Simulation summary

crystal, symmetry, system, method, remark, result
bare RuAl(110) surface, -, "surface Ru atom (bonded to 6 Al and 4 Ru, and to Si of the adsorbate; level with the adsorbate-free surface's top heavy atom) beside reacted SiI4 (split into ISi (on Ru) and 3 × I (on Ru)), surface concentration Γ = 1.00 nm⁻²", r2SCAN ΔSCF on r2SCAN+rVV10 geometries, "its lab check passed, but had no case like this; other products may be lower", "EB(Ru 3d5/2) − EB(substrate Ru 3d5/2) 0.16 eV; Ru 3d5/2 XPS shift due to initial-state effects, measured from the substrate's own peak 0.06 eV; final-state relaxation term in BE(Ru 3d5/2) − BE(substrate Ru 3d5/2) 0.10 eV"
α-GaN, -, interstitial B, r2SCAN with HSE06 band edges, a lower state may be missing; a charge may not be stable; the host's gap may be too narrow, ε(0/+) − Ev 2.87 eV; Ec − ε(0/+) 0.35 eV; ε(−/0) − Ev 3.13 eV; Ec − ε(−/0) 0.09 eV
gas-phase reaction [InCl2(NMe2)]2 → 2 InCl2(NMe2), -, -, a collision-limit estimate on CCSD(T)//PBE0-D3(BJ), not checked against measurements, log10 of an upper bound on the high-pressure rate constant in s⁻¹ at 200 °C -7.8; log10 of an upper bound on the high-pressure rate constant in s⁻¹ at 300 °C -2.9; log10 of an upper bound on the high-pressure rate constant in s⁻¹ at 400 °C 0.5
"tetragonal (P42/nmc) ZrO2 with Ge on 12.5% of the cation sites, with the dopants filling adjacent cation planes in turn, normal to the polar phase's a axis", -, "stress-free, Zr28Ge4O64 cell", DFT (LDA), not checked against measurements, short lattice constant of the pseudocubic cell 5.032 Å; intermediate pseudocubic lattice parameter 5.032 Å; pseudocubic long-axis length 5.097 Å
gas-phase reaction C6H6 → cyclo[CCHCHCHCHCH] + H, -, -, a collision-limit estimate on r2SCAN-D4//PBE0-D3(BJ) with Lindemann falloff, not checked against measurements, log10 of the upper limit to the rate constant in s⁻¹ at 300 °C in 100 Pa of N2 -23.1
the gas-phase reaction Ti(CF3)(OMe)3 → Ti(OMe)3 + CF3, -, -, a collision-limit estimate on PBE0-D3(BJ), not checked against measurements, log10 of an upper bound on the high-pressure rate constant in s⁻¹ at 200 °C -5.4; log10 of an upper bound on the high-pressure rate constant in s⁻¹ at 300 °C -0.8; log10 of an upper bound on the high-pressure rate constant in s⁻¹ at 400 °C 2.4
β-Si3N4(0001) with surface densities of 6.0 nm⁻² for NH2 and 6.0 nm⁻² for NH, -, "band of the antisymmetric Si-N stretch of NH bonded to two Si (one mode per cell) at the reacting site before the step N-H* + Hf(NMe2)4 → N-Hf(NMe2)3* + HNMe2, simulation cell of 1.5 nm²", r2SCAN+rVV10, -, ⟨d⟩ of the stretching bonds 1.709 Å; Cartesian force constant of the bonded pair projected onto the bond axis 20.4 eV/Å²
"AlMe3 adsorbed on Co(0001), with a full layer of H in fcc hollows", -, "non-dissociative adsorption, θ = 1.19 nm⁻²", vdW-DF2, "not checked against measurements; counts from the monomer, though the vapour can be largely dimers", adsorbate binding energy Eb (more negative = stronger binding) -0.47 eV
InGaZnO4, P2/m, "Mn-on-Ga substitution, Ga and Zn ordered in rows, charge 0, spin 2, about Cs symmetry, nucleus: Mn with 5 O at 1.90 to 1.97 Å, part of the defect and with the most spin", r2SCAN on HSE06 geometries, not checked against measurements, e²Qq/h (⁵⁵Mn) 52.0 MHz
gaseous SiHBr2⁻, -, "singlet, anion of: dibromosilyl radical", ωB97X-D3(BJ), -, zero-point energy EZP 0.262 eV
bare wurtzite ZnO(10-10), -, "ordered monolayer of the phosphonic acid C4H11O3P (R-PO(OH)2 → RPO3H* + H*, R = butyl, H* on a surface anion), 2.39 molecules per nm², 2 per cell", rev-vdW-DF2, "not checked against measurements; protons moved, so the layer isn't quite the equation's product", "energy of reaction per attached molecule starting from the unfunctionalised substrate and the gas (negative if downhill) -3.58 eV; ΔE_rxn per unit area (vs uncoated surface + gas, negative if exothermic) -8.5 eV/nm²"
"free-standing Hf0.5Zr0.5O2 slab (parent phase: polar orthorhombic Pca21, orientation: (001), cation layers: 6)", -, "polar along c, alternating Hf/Zr cation planes, lateral lattice relaxed (areas as cut), bare surfaces named after the polarization direction as cut", r2SCAN+rVV10, "not checked against measurements; the film left that phase as it relaxed, and what it became depends on the search", lower principal in-plane strain from the bulk's lattice (positive if tensile) -7.46 %; higher principal in-plane strain from the bulk's lattice (positive if tensile) 6.77 %; energy gained by relaxing the in-plane lattice 168.2 meV per cation
H-elimination step cyclo[CH2CH2CH2CH2CH2CH2]* → cyclo[CH2CH2CH2CH2CH2CH]* + H* on an Ru(0001) slab, -, -, harmonic transition-state theory on optB88-vdW//rev-vdW-DF2, the same calculation in rev-vdW-DF2 missed its lab check on barriers, "decadic logarithm of the forward rate coefficient in s⁻¹ at 200 °C 5.4; decadic logarithm of the forward rate coefficient in s⁻¹ at 300 °C 6.7; decadic logarithm of the forward rate coefficient in s⁻¹ at 400 °C 7.6; lg(k_rev/s⁻¹) at 300 °C, site-normalised, unit coverages 6.9; log₁₀ of the surface reaction probability per collision from the gas phase at 300 °C -1.6"
"Hf0.5Zr0.5O2:(Ga,Ta) in the polar Pca2₁ phase, on 12.5% and 12.5% of cation sites respectively", -, "fully relaxed Hf12Zr12Ga4Ta4O64 supercell, one special quasi-random structure", DFT-r2SCAN, not checked against measurements; the polar phase is strongly distorted, mean high-frequency relative permittivity 4.83
In in place of one Cu atom 2.1 Å below the Cu(111) surface, -, -, rev-vdW-DF2, -, height of In relative to the top atomic plane of the clean surface -1.97 Å; In displacement from the ideal lattice site 0.09 Å; In–Cu NN distance 2.61 Å; AIM atomic charge q_In 0.40 e; Δr_max (host atoms) 0.22 Å
water-induced Si–O bond scission in aqueous Si(OH)F2-OSiH3 (a molecular model of SiO2), -, "+3 explicit H2O, pure H2O, associative", r2SCAN-D4/SMD//B3LYP-D4, this method missed its lab check, Gibbs energy of activation at 25 °C taken as the largest increase from the reactants or any preceding minimum 37.7 kJ/mol; log10 of the per-bond transition state theory rate in s⁻¹ at 25 °C in pure H2O 6.2
aqueous half-reaction [VOCl2(OH)(H2O)2] + e⁻ ⇌ [VOCl2(OH)(H2O)]⁻ + H2O, -, -, ωB97M-V/SMD//B3LYP-D4 with 12 explicit outer waters, the method's mean absolute error on like measurements is 0.19 V; a species may have a lower form, standard electrode potential relative to the standard hydrogen electrode (SHE) 1.17 V
the reaction SiHI* → SiI* + H* on Si-terminated TaSi2(10-12), -, -, RPBE//rev-vdW-DF2, -, forward activation barrier from the adsorbed reactant 0.02 eV
α-cristobalite SiO2(101) with 4.9 single silanols per nm², -, "Si atom (in Cl5Si2; bonded to 2 Cl and Si, and to O of the surface) of the adsorbed product of the step O-H* + Si2Cl6 → O-Si(SiCl3)Cl2* + HCl (SiCl3 = trichlorosilyl), coverage 0.61 per nm²", r2SCAN ΔSCF on r2SCAN+rVV10 geometries, not checked against measurements; the product may have lower forms, ΔBE(Si 2p3/2) vs. Si bonded to 3 Cl and Si in Si2Cl6(g) -0.53 eV; Si 2p3/2 BE shift due to initial-state effects (ref. Si bound to 3 Cl and Si in Si2Cl6 vapour) -0.10 eV; Si 2p3/2 final-state shift vs. Si with 3 Cl and one Si as nearest neighbors in Si2Cl6 vapor -0.43 eV
"free-standing ZrO2 slab (parent phase: polar orthorhombic Pca21, orientation: (111), cation layers: 8)", -, "polar along c, each face carrying 4 H2O per 46 Å² surface cell", r2SCAN on r2SCAN+rVV10 geometries, not checked against measurements, "polymorph energy of the bulk from which the slab was cut, measured from the monoclinic (P21/c) bulk 50.0 meV per cation"
gas-phase dissociation InMe(OMe)2⁻ → InMe(OMe)⁻ + OCH3, -, -, ωB97M-V//ωB97X-D3(BJ), not checked against measurements, D(0 K) 2.27 eV
α-quartz GeO2, P3121, "vacancy of Ge, charge -1, spin 1/2, about C1 symmetry, nucleus: Ge with 4 O at 1.73 to 1.74 Å, 4.42 Å from the atom with the most spin", PBEsol on HSE06 geometries, this charge is never the stable one; another electronic state than HSE06's, Voronoi atomic spin population ρ 0.000 electrons
*C2H5 → *CH3 + *CH2 on β-Mo2N(001) (Mo/N-terminated), -, -, rev-vdW-DF2, -, "C···C distance in the TS, breaking bond 2.06 Å; ν_imag of the transition state (magnitude, slab frozen) 589 cm-1; net atomic Bader charges summed over the adsorbate in the transition state -0.67 e; ΔZPE‡ (forward) -0.13 eV"
solid Rh(C7H9O2)3 (C7H9O2 has SMILES CC(=O)C1=C([O-])CCC1), -, "P21/c molecular solid, 4 f.u. in each primitive cell, hypothetical packing borrowed from the analogous aluminum compound", PBE0-D4//rev-vdW-DF2, the same calculation in rev-vdW-DF2 missed its lab check on differences between like compounds, "magnitude of the static lattice energy (vibrations neglected) 168.0 kJ/mol; enthalpy of sublimation at 298 K, estimated as the static sublimation energy minus 2RT 163.0 kJ/mol; D4 term of the sublimation energy excluding zero-point and thermal effects 180.8 kJ/mol"
antimony-doped wurtzite GaN (16.7% of cation sites), -, "fully relaxed Ga40Sb8N48 supercell, one special quasi-random structure", r2SCAN+rVV10, not checked against measurements, a 3.257 Å; unit-cell dimension along the c axis 5.258 Å
formation of [Pb(C6H4N3)(H2O)4]⁺ from [Pb(H2O)6]²⁺ and C6H4N3⁻ with release of 2 H2O in aqueous solution, -, "ligand, in any protonation state: benzotriazole", r2SCAN-D4/SMD//B3LYP-D4 with 12 explicit outer waters, the same calculation in ωB97M-V/SMD missed its lab check; the method's mean absolute error on like measurements is 1.9 log units; a structure keeps a stray imaginary mode, log10 of the complex formation constant at 25 °C 3.0
XeF2 on the 2×1 reconstructed Ge(100) surface terminated by one Cl per dimer atom, -, "non-dissociative adsorption, θ = 0.78 nm⁻²", ωB97M-V//r2SCAN+rVV10, "not checked against measurements; at best metastable, as a reacted form is lower in r2SCAN+rVV10", adsorbate binding energy Eb (more negative = stronger binding) -0.58 eV
amorphous In-Ga-Zn oxide (In:Ga:Zn = 2:1:2), -, "O atom (bonded to 4 In; 3.16 Å from the defect) at interstitial H (charge +1; as a hydroxyl; nearest metals Ga at 2.3 Å, Ga at 2.5 Å, Zn at 2.7 Å, Ga at 3.3 Å and In at 3.3 Å)", LAK on r2SCAN geometries, such values missed their lab check; a learned potential made the glass; includes a lasting rearrangement of the glass, oxygen-17 quadrupolar coupling C_Q -1.09 MHz
pair of neutral Al and V atoms in vacuum, -, "b = 0 trajectory on the lowest electronic state found, as a function of relative translational energy", scalar-relativistic PBE0, not checked against measurements, apsis of the collision at 1 eV 1.859 Å; apsis of the collision at 3 eV 1.714 Å; apsis of the collision at 10 eV 1.445 Å; apsis of the collision at 30 eV 1.179 Å; apsis of the collision at 100 eV 0.913 Å; apsis of the collision at 300 eV 0.652 Å
amorphous ternary oxide containing gallium and zinc in a mole ratio of 1 to 1, -, "Zn atom (neighbours O at 1.86, 1.96 and 2.02 Å; nearest metal Zn at 2.99 Å; 2.1 Å from the defect) at an O vacancy (charge +1; the missing O was bonded to 1 Ga and 3 Zn; nearest metals Zn at 1.9 Å, Zn at 1.9 Å, Ga at 2.0 Å, Zn at 2.1 Å and Zn at 3.7 Å)", LAK on r2SCAN geometries, a learned potential made the glass; this form is never the stable one in HSE06, local s spin magnetization inside the PAW sphere 0.007 electrons; spin-up minus spin-down p occupancy of the atom's PAW sphere 0.015 electrons; d-orbital spin population in the atom's PAW sphere 0.012 electrons
chlorine substituting for oxygen in amorphous indium gallium zinc oxide (In:Ga:Zn = 1:2:1), -, "former O site (originally Ga/Ga/In/Zn neighbors at 1.84/1.93/2.10/2.30 Å), EF at CB edge, vs. 1/2 Cl2 and 1/2 O2", DD-PBE0, a learned potential made the glass; not checked against measurements; one site in one model; includes a lasting rearrangement of the glass, formation energy of the defect in the +1 charge state 2.68 eV
Cl-terminated Ge(110), -, "neutral C atom on Ge's site, surface supercell of 1.36 nm²", rev-vdW-DF2//r2SCAN+rVV10, r2SCAN+rVV10 missed its lab check; includes the strain of a crowded layer, "E(top layer) − E(layer 6) -0.54 eV; 6th-to-2nd-layer segregation energy, negative when segregation is favoured -0.60 eV; E_seg (layer 6 → layer 3), negative if favorable -0.21 eV; segregation energy to the 4th atomic layer from the 6th (negative = energetically favored) -0.10 eV"